DFT results

CaSc2Zn3 [P4/mmm] | r²SCAN | number of electrons in occupied 3d states per Sc atom: 2.2 | occupied Sc 3d band centre relative to EF: -1.50 eV | number of electrons in occupied 3d states per Zn atom: 10 | occupied Zn 3d band centre relative to EF: -7.22 eV
LaCe2Pd4Si4 [Immm] | r²SCAN | number of electrons in occupied 4f states per Ce atom: 1.1 | occupied Ce 4f band centre relative to EF: -0.37 eV | number of electrons in occupied 4d states per Pd atom: 9.2 | occupied Pd 4d band centre relative to EF: -3.76 eV | number of electrons in occupied 3p states per Si atom: 2.9 | occupied Si 3p band centre relative to EF: -2.83 eV
CsNa3Pa4O12 [Im-3] | r²SCAN | number of electrons in occupied 2p states per O atom: 4.7 | occupied O 2p band center relative to the valence band maximum: -1.72 eV
Ba7InBi2O2 [I4/mmm] | r2SCAN+rVV10 | number of electrons in occupied 6s states per Bi atom: 1.8 | occupied Bi 6s band centre relative to EF: -10.22 eV | number of electrons in occupied 6p states per Bi atom: 4.8 | occupied Bi 6p band centre relative to EF: -1.75 eV | number of electrons in occupied 2p states per O atom: 5.3 | occupied O 2p band centre relative to EF: -3.62 eV
LaNiGe3 [I4mm] | r²SCAN | number of electrons in occupied 5d states per La atom: 2.2 | occupied La 5d band centre relative to EF: -3.54 eV | number of electrons in occupied 4f states per La atom: 0.2 | occupied La 4f band centre relative to EF: -1.80 eV | number of electrons in occupied 3d states per Ni atom: 8.9 | occupied Ni 3d band centre relative to EF: -2.50 eV
W2MoSe2S4 [P3m1] | r2SCAN+rVV10 | number of electrons in occupied 5d states per W atom: 5.0 | occupied W 5d band center relative to the valence band maximum: -3.45 eV | number of electrons in occupied 4d states per Mo atom: 5.1 | occupied Mo 4d band center relative to the valence band maximum: -3.80 eV | number of electrons in occupied 4p states per Se atom: 4.2 | occupied Se 4p band center relative to the valence band maximum: -3.49 eV
La2Cu4GaAl [P-3m1] | r²SCAN | number of electrons in occupied 5d states per La atom: 2.2 | occupied La 5d band centre relative to EF: -2.05 eV | number of electrons in occupied 4f states per La atom: 0.2 | occupied La 4f band centre relative to EF: -1.83 eV | number of electrons in occupied 3d states per Cu atom: 9.7 | occupied Cu 3d band centre relative to EF: -3.42 eV
AgInSn2 [R3m] | r²SCAN | number of electrons in occupied 4d states per Ag atom: 9.8 | occupied Ag 4d band centre relative to EF: -5.22 eV | number of electrons in occupied 5s states per In atom: 1.3 | occupied In 5s band centre relative to EF: -5.16 eV | number of electrons in occupied 5p states per In atom: 1.8 | occupied In 5p band centre relative to EF: -3.84 eV
NbNi6Zn5 [P2/m] | r²SCAN | number of electrons in occupied 4d states per Nb atom: 4.7 | occupied Nb 4d band centre relative to EF: -3.20 eV | number of electrons in occupied 3d states per Ni atom: 9.0 | occupied Ni 3d band centre relative to EF: -2.09 eV | number of electrons in occupied 3d states per Zn atom: 10 | occupied Zn 3d band centre relative to EF: -7.52 eV
Pt2CuZn4 [P21/c] | r²SCAN | number of electrons in occupied 5d states per Pt atom: 9.4 | occupied Pt 5d band centre relative to EF: -3.50 eV | number of electrons in occupied 3d states per Cu atom: 9.8 | occupied Cu 3d band centre relative to EF: -3.11 eV | number of electrons in occupied 3d states per Zn atom: 10 | occupied Zn 3d band centre relative to EF: -7.38 eV
AgInSiSe4 [I-4] | r2SCAN+rVV10 | number of electrons in occupied 4p states per Se atom: 4.5 | occupied Se 4p band center relative to the valence band maximum: -2.46 eV
Cs2Rb4ZnFeO5 [Cm] | r2SCAN+U | number of electrons in occupied 3d states per Fe atom: 6.1 | occupied Fe 3d band center relative to the valence band maximum: -3.20 eV | number of electrons in occupied 2p states per O atom: 5.4 | occupied O 2p band center relative to the valence band maximum: -1.77 eV
Sr2IrPt3Si4 [P-4m2] | r²SCAN | number of electrons in occupied 5d states per Ir atom: 8.2 | occupied Ir 5d band centre relative to EF: -3.46 eV | number of electrons in occupied 5d states per Pt atom: 9.0 | occupied Pt 5d band centre relative to EF: -4.40 eV | number of electrons in occupied 3p states per Si atom: 3.0 | occupied Si 3p band centre relative to EF: -3.96 eV
Sr2Ni4SnSb3 [P-4m2] | r²SCAN | number of electrons in occupied 5s states per Sb atom: 1.7 | occupied Sb 5s band centre relative to EF: -9.96 eV | number of electrons in occupied 5p states per Sb atom: 3.9 | occupied Sb 5p band centre relative to EF: -3.47 eV
Sr3B2N4 [P2_12_12_1] | r²SCAN | number of electrons in occupied 2p states per B atom: 1.5 | occupied B 2p band center relative to the valence band maximum: -2.70 eV | number of electrons in occupied 2p states per N atom: 4.4 | occupied N 2p band center relative to the valence band maximum: -1.86 eV
BaAu5Ge2 [Immm] | r²SCAN | number of electrons in occupied 4p states per Ge atom: 3.2 | occupied Ge 4p band centre relative to EF: -3.48 eV
La2Au6Ga [P-3m1] | r²SCAN | number of electrons in occupied 5d states per La atom: 2.1 | occupied La 5d band centre relative to EF: -3.21 eV | number of electrons in occupied 4f states per La atom: 0.2 | occupied La 4f band centre relative to EF: -2.60 eV | number of electrons in occupied 5d states per Au atom: 9.6 | occupied Au 5d band centre relative to EF: -4.70 eV
C6H18AsO6P3S6 [P-1] | r2SCAN+rVV10 | number of electrons in occupied 4p states per As atom: 2.2 | occupied As 4p band center relative to the valence band maximum: -3.46 eV | number of electrons in occupied 3p states per P atom: 1.4 | occupied P 3p band center relative to the valence band maximum: -5.24 eV | number of electrons in occupied 2p states per O atom: 4.3 | occupied O 2p band center relative to the valence band maximum: -4.58 eV
Rb2ZrMo3O12 [C2/c] | r²SCAN | number of electrons in occupied 2p states per O atom: 4.8 | occupied O 2p band center relative to the valence band maximum: -1.75 eV
SrGa2(SeO3)4 [P-1] | r²SCAN | number of electrons in occupied 4s states per Ga atom: 0.5 | occupied Ga 4s band center relative to the valence band maximum: -6.74 eV | number of electrons in occupied 4p states per Ga atom: 0.8 | occupied Ga 4p band center relative to the valence band maximum: -4.70 eV | number of electrons in occupied 4p states per Se atom: 2.1 | occupied Se 4p band center relative to the valence band maximum: -4.76 eV
Nb2V3Mo6 [C2/m] | r²SCAN | number of electrons in occupied 4d states per Nb atom: 4.3 | occupied Nb 4d band centre relative to EF: -2.02 eV | number of electrons in occupied 3d states per V atom: 3.8 | occupied V 3d band centre relative to EF: -1.49 eV | number of electrons in occupied 4d states per Mo atom: 5.2 | occupied Mo 4d band centre relative to EF: -2.45 eV
Mn2TaAl [P4/mmm] | r²SCAN | number of electrons in occupied 3d states per Mn atom: 5.7 | occupied Mn 3d band centre relative to EF: -2.57 eV | number of electrons in occupied 5d states per Ta atom: 4.1 | occupied Ta 5d band centre relative to EF: -2.55 eV | number of electrons in occupied 3p states per Al atom: 2.6 | occupied Al 3p band centre relative to EF: -3.42 eV
Ca3Ge2Si2 [Immm] | r²SCAN | number of electrons in occupied 4s states per Ge atom: 1.5 | occupied Ge 4s band centre relative to EF: -8.99 eV | number of electrons in occupied 4p states per Ge atom: 3.6 | occupied Ge 4p band centre relative to EF: -3.03 eV | number of electrons in occupied 3p states per Si atom: 3.3 | occupied Si 3p band centre relative to EF: -3.80 eV
CuAl2-type FeGe2 | r²SCAN | number of electrons in occupied 3d states per Fe atom: 6.9 | occupied Fe 3d band centre relative to EF: -2.65 eV | number of electrons in occupied 4s states per Ge atom: 1.5 | occupied Ge 4s band centre relative to EF: -8.62 eV | number of electrons in occupied 4p states per Ge atom: 2.7 | occupied Ge 4p band centre relative to EF: -4.32 eV
K5PaS5 [C2/m] | r2SCAN+rVV10 | number of electrons in occupied 3p states per K atom: 6.0 | occupied K 3p band center relative to the valence band maximum: -12.83 eV | number of electrons in occupied 6d states per Pa atom: 2.7 | number of electrons in occupied 5f states per Pa atom: 1.7 | occupied Pa 5f band center relative to the valence band maximum: -0.69 eV | number of electrons in occupied 3p states per S atom: 4.9
La3NiGa3 [C2/m] | r²SCAN | number of electrons in occupied 5d states per La atom: 2.1 | occupied La 5d band centre relative to EF: -1.69 eV | number of electrons in occupied 4f states per La atom: 0.1 | occupied La 4f band centre relative to EF: -1.10 eV | number of electrons in occupied 3d states per Ni atom: 8.8 | occupied Ni 3d band centre relative to EF: -1.75 eV
Pd5Au2Sn [I4/mmm] | r²SCAN | number of electrons in occupied 4d states per Pd atom: 9.4 | occupied Pd 4d band centre relative to EF: -2.50 eV | number of electrons in occupied 5d states per Au atom: 9.7 | occupied Au 5d band centre relative to EF: -3.93 eV | number of electrons in occupied 5s states per Sn atom: 1.4 | occupied Sn 5s band centre relative to EF: -7.93 eV
CrFeRu2 [Amm2] | r²SCAN | number of electrons in occupied 3d states per Cr atom: 5.0 | occupied Cr 3d band centre relative to EF: -2.41 eV | number of electrons in occupied 3d states per Fe atom: 6.6 | occupied Fe 3d band centre relative to EF: -3.21 eV | number of electrons in occupied 4d states per Ru atom: 7.3 | occupied Ru 4d band centre relative to EF: -2.90 eV
MnAmOTe2 [C2/m] | r²SCAN | number of electrons in occupied 2p states per O atom: 4.8 | occupied O 2p band centre relative to EF: -4.51 eV | number of electrons in occupied 5s states per Te atom: 1.8 | occupied Te 5s band centre relative to EF: -11.32 eV | number of electrons in occupied 5p states per Te atom: 4.4 | occupied Te 5p band centre relative to EF: -2.86 eV
Ni3V2Se8 [Pbam] | r²SCAN | number of electrons in occupied 3d states per Ni atom: 8.7 | occupied Ni 3d band center relative to the valence band maximum: -1.97 eV | number of electrons in occupied 3d states per V atom: 3.9 | occupied V 3d band center relative to the valence band maximum: -2.18 eV | number of electrons in occupied 4p states per Se atom: 4.4 | occupied Se 4p band center relative to the valence band maximum: -3.23 eV
ErPt2Si2 [I4/mmm] | r²SCAN | number of electrons in occupied 5d states per Er atom: 2.1 | occupied Er 5d band centre relative to EF: -3.17 eV | number of electrons in occupied 5d states per Pt atom: 9.0 | occupied Pt 5d band centre relative to EF: -4.43 eV | number of electrons in occupied 3p states per Si atom: 3.0 | occupied Si 3p band centre relative to EF: -4.58 eV
C18H14MnN8O4 [P-1] | r2SCAN+rVV10 | number of electrons in occupied 3d states per Mn atom: 5.2 | occupied Mn 3d band center relative to the valence band maximum: -1.71 eV | number of electrons in occupied 2p states per C atom: 2.5 | occupied C 2p band center relative to the valence band maximum: -6.09 eV | number of electrons in occupied 2p states per O atom: 4.6 | occupied O 2p band center relative to the valence band maximum: -5.54 eV